Calculated properties

We ran HSE06 hybrid DFT on VNbGe4 in C2/m, No. 12 and found that its minimum optical phonon frequency ω_min at the Γ point (imaginary modes negative) is 131.2 cm^-1.
We ran PET-OMAD-S+D3(BJ) (machine-learned potential) on InGa2Al3As6 in P3m1 (+4.5% biaxial strain in the (0001) plane, other dimensions held) and found that its minimum optical phonon frequency ω_min at the Γ point (imaginary modes negative) is 33.28 cm^-1.
We ran PET-OMat-S (machine-learned potential) on CaNiSn in P4/nmm and found that its minimum optical phonon frequency ω_min at the Γ point (imaginary modes negative) is 38.14 cm^-1.
We ran SevenNet-0+D3(BJ) (machine-learned potential) on In2AlP2As in Cm, No. 8 (under 2 GPa pressure) and found that its minimum optical phonon frequency ω_min at the Γ point (imaginary modes negative) is 41.28 cm^-1.
We ran SevenNet-0 (machine-learned potential) on LaAg2InO4 in P-3m1 and found that its minimum optical phonon frequency ω_min at the Γ point (imaginary modes negative) is 20.46 cm^-1.
When Nb8Tl in Fmmm, No. 69 (in the Nb8Al lattice) is calculated with GGA-PBEsol, the minimum optical phonon frequency ω_min at the Γ point (imaginary modes negative) is 74.71 cm^-1.
When PbGeSi4 in P3m1, No. 156 is calculated with GGA-PBEsol, the minimum optical phonon frequency ω_min at the Γ point (imaginary modes negative) is 25.49 cm^-1.
We ran PET-OMat-S (machine-learned potential) on RuPt in P4/mmm, No. 123 and found that its minimum optical phonon frequency ω_min at the Γ point (imaginary modes negative) is 149.7 cm^-1.